Computed values

Crystal & Case & Method & Remark & Quadrupole coupling C_Q of ¹⁷O [MHz] \\
\hline
amorphous InGaZnO4 of low density (5.24 g/cm³) & O atom (bonded to 1 In, 1 Ga and 1 Zn; 3.82 Å from the defect) at interstitial H (charge +1; as a hydroxyl; nearest metals Ga at 2.4 Å, Zn at 2.7 Å, Zn at 2.9 Å, Zn at 2.9 Å and Ga at 3.1 Å) & HSE06 on r²SCAN geometries & such values missed their lab check; a learned potential made the glass & 5.69 \\